Formula; Case; Method; Remark; Result
the gas-phase reaction [InH2(NMe2)]2 → 2 InH2(NMe2); -; a collision-limit estimate on ωB97M-V//PBE0-D3(BJ); not checked against measurements; "maximum possible log10 k∞ at 200 °C, k∞ in s⁻¹ -2.6; maximum possible log10 k∞ at 300 °C, k∞ in s⁻¹ 1.2; maximum possible log10 k∞ at 400 °C, k∞ in s⁻¹ 3.9"
Co(PF3)3 on the Al/Co-terminated (110) surface of CoAl; -; optB88-vdW//rev-vdW-DF2; "the same calculation in rev-vdW-DF2 missed its lab check; some starts fell apart, so it may be short-lived"; energy of formation from Co(s), HF(g), PH3(g) and H2(g) -7.84 eV
amorphous In-Ga-Zn oxide (In:Ga:Zn = 1:2:1); "O atom (bonded to 1 In and 3 Zn; 2.67 Å from the defect) at interstitial H (charge -1; as H on metal; nearest metals Ga at 1.7 Å, In at 2.1 Å, In at 2.4 Å, Zn at 2.8 Å and In at 3.0 Å)"; DFT-r2SCAN; "not checked against measurements; a learned potential made the glass; usually not the lowest form at this charge; includes a lasting rearrangement of the glass; without the cell's charged background, about 0.2 eV higher per unit of positive charge; with the core hole its sign may differ"; "initial-state contribution to the O 1s binding energy shift from the average over O atoms in the defect-free film -0.20 eV; O 1s binding energy shift without final-state effects, relative to the same atom in the absence of the defect -0.08 eV"
HF2⁻-mediated Si–N bond breaking in the Si(NH2)(OH)2-NH2 cluster model of silicon nitride in water; 3 further explicit waters, etchant at 1 mol/L, associative path; LC-ωPBE-D3(BJ)/SMD//B3LYP-D4; "this method missed its lab check; ωB97M-V's Si-N barriers are far below those from measured etch rates"; "ΔG‡ at 25 °C (maximum rise in G from the reactants or any prior minimum) 41.3 kJ mol⁻¹; per-bond log10 TST rate (rate in s⁻¹) for 1 M etchant at T = 25 °C 5.6"